Simulation summary

* CaLaIn₄ (No. 44), uniaxially strained by -1% along [100]: BEEF-vdW volume per atom 29.0 Å³/atom
* CsIF₆ (No. 148): r2SCAN volume per atom 18.9 Å³/atom
* KRbNaBiF₆ (No. 216), in the KRbNaInF₆ lattice: SevenNet-l3i5 (machine-learned potential) (remark: without LO-TO splitting) highest phonon wavenumber at q = 0 (without LO–TO splitting) 526 cm⁻¹
* Ir4PdAuZn6 (I4/mmm), +2% uniaxial strain along [001]: HSE06 D(E) averaged from about 0.4 eV below to about 0.4 eV above E_F 0.283 states/eV per atom, strain energy 2.539 meV per atom, uniaxial stress (tension positive) 2.748 GPa